DFT results

Compound	Symmetry	Method	Electron band mass [m_e]
Li2BiSbTe4	P2/m	PBEsol	0.15
Ag2In2S3Se	C2	MS0	0.11
Cd4MgTe5	I-4m2	rev-vdW-DF2	0.07
Cs2WO4	I-42m	PBEsol	0.61
Be2Si2P3Sb	C2	SCAN+rVV10	0.28
NaAg2Cl3	I4/mmm	LDA	0.28
Na2HOCl	P2_1/m	r²SCAN	0.44
Sr2PbO4	P2_1/m	MS-B86bl	0.56
ZrSnPtS4Se2	Cm	r2SCAN+rVV10	0.68
KSr2AsO	P4/mmm	HSE12s	0.19
SrGaSb	P3m1	GLLB-SC	0.29
Ba2La2O2S3	C2/m	MGGAC	0.77